Simulation summary

## YGa2Sb (P4/mmm, tetragonal), neutral interstitial H (H_i), 32-atom simulation cell
r2SCAN meta-GGA results
density of states within about 0.4 eV of the Fermi level: 0.339 states/eV per atom

## YTi2Co3 (P4/mmm, tetragonal)
r2SCAN+rVV10 results
density of states within about 0.2 eV of the Fermi level: 0.761 states/eV per atom